First-principles data

| Crystal | Functional | Remark | Result |
|---|---|---|---|
| rhombohedral KNdS2(10-14)/orthorhombic PtGeSe(010) interface | r2SCAN+rVV10 | - | work of separation 0.60 J m⁻²; shortest interatomic distance across the interface 2.72 Å; interface dipole potential -1.36 eV |
| Pd2Si/ZnTe(110) Schottky contact | r2SCAN with HSE06 band edges | this method failed a lab check: a barrier's change between two contacts on one III–V crystal; this method failed a lab check: a barrier's change between two nitrides or other such compounds on Si or Ge | φ_Bn 1.17 eV; φ_Bp 0.79 eV |